Computed values

According to r2SCAN+U, rhombohedral AlVF6 (space group R-3, no. 148) has an electrons per atom (filled shells, Al 3p) of 0.5, a band centre from the valence band top (filled shells, Al 3p) of -6.26 eV, an electrons per atom (filled shells, V 3d) of 2.9, a band centre from the valence band top (filled shells, V 3d) of -2.25 eV, an electrons per atom (filled shells, F 2p) of 5.6 and a band centre from the valence band top (filled shells, F 2p) of -4.78 eV.

According to r2SCAN meta-GGA, tetragonal BaAu2Ge2 (space group I4/mmm, no. 139) has a nearest neighbours (Ge–Ge) of 2.63 Å, a nearest neighbours (Au–Ge) of 2.67 Å and a nearest neighbours (Ba–Au) of 3.51 Å.

According to r2SCAN meta-GGA, monoclinic Ti3Pd4Zn2 (space group C2/m, no. 12) has a reflectance (450 nm) of 49 %, a reflectance (550 nm) of 52 %, a reflectance (633 nm) of 54 % and a reflectance (650 nm) of 54 %.

At the r2SCAN meta-GGA level, tetragonal V2CoGa (space group P4/mmm, no. 123) shows a nearest neighbours (Co–Ga) of 2.56 Å and a nearest neighbours (V–V) of 2.56 Å.